1. NbSnS4 (C2/m): r²SCAN+D3(BJ) atomic volume 21.8 Å³ per atom
2. NaLiTe (P42/mmc): PBEsol B0 24 GPa